Computed values

ferroelectric orthorhombic HfO2, vacancy-fluorine pair (VHf–FO)
functional: DFT-HSE06
remark: F_O–v_Hf can rearrange into a lower defect
total magnetisation (charge state -1): 0 μ_B
total magnetisation (charge state -3): 0 μ_B

monoclinic ZrO2 in P2_1/c, No. 14, fluorine-nitrogen pair (F_i–N_O)
functional: DFT-HSE06
remark: N_O–F_i can rearrange into a lower defect
total magnetisation (charge state -2): 0 μ_B

quartz (SiO2) in P3_221, No. 154, magnesium-magnesium pair (MgSi–MgSi)
functional: DFT-HSE06
remark: Mg_Si–Mg_Si can rearrange into a lower defect
total magnetisation (charge state 0): 0 μ_B
total magnetisation (charge state -1): 1 μ_B
total magnetisation (charge state -2): 0 μ_B

2H-AlN, scandium-scandium pair (ScAl–ScAl)
functional: DFT-HSE06
total magnetisation (charge state 0): 0 μ_B
total magnetisation (charge state -1): 1 μ_B

monoclinic Ga2O3, zinc-magnesium pair (ZnGa–MgGa)
functional: DFT-HSE06
remark: another spin is within 0.1 eV
total magnetisation (charge state 0): 2 μ_B

alpha-Al2O3, yttrium-calcium pair (YAl–CaAl)
functional: DFT-HSE06
total magnetisation (charge state +2): 3 μ_B
total magnetisation (charge state +1): 2 μ_B
total magnetisation (charge state 0): 1 μ_B
total magnetisation (charge state -1): 0 μ_B

ordered Hf0.5Zr0.5O2 in Pc, No. 7, tantalum-silicon pair (TaHf–SiHf), modeled as an ordered alloy
functional: DFT-HSE06
remark: some electrons of Si_Hf–Ta_Hf(-2) may be the host's own
total magnetisation (charge state -2): 1 μ_B

4H-SiC in P6_3mc, No. 186, germanium-fluorine pair (GeSi–FC)
functional: DFT-HSE06
total magnetisation (charge state +3): 0 μ_B
total magnetisation (charge state +1): 0 μ_B
total magnetisation (charge state 0): 1 μ_B
total magnetisation (charge state -1): 0 μ_B